Calculated properties

We ran r2SCAN with HSE06 band edges on a Ta-on-Sr antisite defect in Sr2TaN3 (space group C2/c) (site 8f at 0.23 0.12 0.42, in the growth that favours it most) and found that its defect formation energy at the valence band maximum (q = +3) is -4.37 eV.
We ran DD-RSH-CAM on the H interstitial in Sr2NbN3 (space group C2/c) and found that its (+/-) defect level above the top of the valence band is 2.69 eV and its (+/-) defect level below the bottom of the conduction band is 1.19 eV.
When the (100) surface plane of perovskite calcium metaplumbate (terminated by 2 O, with CaO beneath, from the bulk band edges) is calculated with r2SCAN meta-GGA, the electron affinity (EA) is 5.6 eV.
We ran HSE06 hybrid DFT on a disordered solid solution of Y0.508Sc0.492N (space group Fm-3m) and found that its calculated bandgap energy is 1.0 eV.